Formula, Space group, Functional, Remark, Calculated energy band gap [eV]
orthorhombic Cd4SnSe5, Imm2, HSE06, -, 1.62
triclinic As2OSeS, P1, RS-DDH, "doubtful: the cells may differ in a second way, such as a distortion that only some of them made, so their differences needn't come from the stated change", 2.70
orthorhombic PtTiGeSi, Pmn21, PBEsol, -, 0.00
rhombohedral Na3ZnF6, R3, r²SCAN, -, 0.00